A 2D form of ordered In0.5Ga0.5S0.5Se0.5 (R3m) (2-layer) was studied in PBE+D3(BJ) (remark: doubtful), where its electron affinity χ equals 4.6 eV.